Computed values

reaction AlH(N(CH3)2)* → Al(N(CH3)2)* + H* on Al-terminated γ-TiAl(110) by harmonic transition-state theory on RPBE//rev-vdW-DF2 (remark: no saddle, as the path falls straight to the products) -> log10(kf/s⁻¹) at 200 °C 7.7, log10(kf/s⁻¹) at 300 °C 8.5, log10(kf/s⁻¹) at 400 °C 9.0, base-10 logarithm of the per-site reverse rate constant in s⁻¹ at 300 °C and unit coverages 8.9
the transition state of the gas-phase oxidative addition RhCl(PF3) + SiH4 → RhH(SiH3)Cl(PF3), triplet path, step 2 of 2 by ωB97X-D3(BJ) -> imaginary frequency magnitude 362 1/cm, total Hirshfeld charge of the reactant 1 fragment 0.07 e, net unpaired spin population on the atoms from the first reactant 1.64
Co substituting for Al at the Σ3 (112)[1-10] symmetric tilt grain boundary in CsCl-type RuAl, 4.59 solute atoms per nm² by r²SCAN -> d_min(Co-Ru) 2.55 Å, d_min(Co-Al) 2.99 Å, net atomic charge of the Co solute from Bader analysis 0.26 e, change in grain boundary normal expansion with respect to the clean boundary -0.01 Å, local magnetic moment on the Co solute 2.01 μB
Pd3Bi (#51), r2SCAN-relaxed structure, c < b < a by GGA-PBEsol -> average Fermi velocity 4.36 ×10⁵ m/s